compound  system  theory  minimum bond length from adsorbed-species nitrogen to surface iridium [Å]  longest C-C bond length in the adsorbate [Å]  C–N bond length in the adsorbate [Å]
(CH3)3CNH2(ads) on PF3-precovered Ir(111) with a PF3 areal density of 2.9 × 10^14 cm⁻²  lateral cell area: 1.03 nm²  rev-vdW-DF2  2.18  1.54  1.51